First-principles data

Compound	Symmetry	Case	Method	Remark	Result
KNO2	P21/c	(010) surface, 14.3 Å film	DFT-LDA	doubtful: it includes the strain energy of another functional's geometry	E_surf 0.27 J m⁻²
Zr4PtCu (110) surface	P4/mmm	9.3 Å film	hybrid DFT (HSE06)	-	calculated E_gap 0.00 eV
NiAs-type TiS	-	-	GFN1-xTB (tight binding)	-	mean density of states in a window of roughly ±0.4 eV centred on E_F 3.246 states/eV per atom
Sc6IrAg5 (010) surface	Cmmm	7.1 Å film	hybrid DFT (HSE06)	-	E_vac − E_F 3.68 eV